First-principles data

| formula | space group | case | method | remark | result |
|---|---|---|---|---|---|
| 3C-SiC | F-43m | Mg on C's site, charge +4, Mg relaxed off the site, like an interstitial beside a vacancy, no free-carrier scattering, 1e20 defects/cm³ | HSE06 (partly with r²SCAN force constants) + T-matrix and Boltzmann transport | the same calculation in r2SCAN missed its lab check on dopants that give free carriers; from a small supercell, whose images affect the defect strongly | average phonon-defect scattering rate at 2 THz due to the mass difference only 0.013 ns⁻¹; average phonon-defect scattering rate at 3 THz due to the mass difference only 0.070 ns⁻¹; average phonon-defect scattering rate at 4 THz due to the mass difference only 0.25 ns⁻¹; average phonon-defect scattering rate at 6 THz due to the mass difference only 1.7 ns⁻¹; average phonon-defect scattering rate at 8 THz due to the mass difference only 9.1 ns⁻¹; average phonon-defect scattering rate at 12 THz due to the mass difference only 7.7 ns⁻¹ |
| zinc-blende boron monophosphide | - | W substitutional on B, 1E20 defects/cc, defect charge -1, free-carrier scattering off | PBEsol (partly with r²SCAN force constants) + T-matrix and Boltzmann transport | the same calculation in r2SCAN missed its lab check on dopants that give free carriers; from a small supercell, whose images affect the defect strongly | average phonon-defect scattering rate at 1.5 THz due to the mass difference only 1.7 ns⁻¹; average phonon-defect scattering rate at 2 THz due to the mass difference only 7.9 ns⁻¹; average phonon-defect scattering rate at 3 THz due to the mass difference only 220 ns⁻¹; average phonon-defect scattering rate at 4 THz due to the mass difference only 470 ns⁻¹; average phonon-defect scattering rate at 6 THz due to the mass difference only 66 ns⁻¹; average phonon-defect scattering rate at 8 THz due to the mass difference only 66 ns⁻¹ |